Calculated properties

tetragonal BaPt₄Si₄ (I4/m, #87), (100) surface, film 16.9 angstroms in thickness
functional: PBEsol
γ_surf: 1.36 J m-2

rhombohedral CCrN₃Ti₃ (R3m, #160), V_N (q = 0) defect (site 2 of 3), 32-atom host supercell, chemical potentials taken from the elemental phases
functional: HSE06
remark: doubtful: it includes the strain energy of another functional's geometry
E_f: 2.50 eV

hexagonal In₃Mg₃PdRh₂ (P6̄2m, #189), V_In (q = 0) defect, 27-atom host supercell, chemical potentials taken from the elemental phases
functional: SevenNet-0 (machine-learned potential)
E_f: 1.52 eV

tetragonal Fe₄GaTi₅ (P4/mmm, #123)
functional: SevenNet-0 (machine-learned potential)
V/N: 13.6 Å³/atom

Ag2SnSe2Te (Cmc21), (010) surface, 3.8 Å film
functional: HSE06
calculated min. direct gap: 1.757 eV

orthorhombic AuSr₄Zn₃ (Pmm2, #25)
functional: optB88-vdW
DOS within ~0.4 eV of EF: 0.805 states/eV per atom

monoclinic Al₃GaP₂Sb₂ (Cm, #8), (010) surface, film 4.1 angstroms in thickness
functional: r²SCAN
conduction band minimum below the vacuum level: 3.67 eV

orthorhombic Cu₂GeO₆Si (Pmm2, #25)
functional: PBEsol+DMFT
max. long-lived d moment (PM state): 0.856 Bohr magnetons
maximum equal-time d-shell moment: 0.938 Bohr magnetons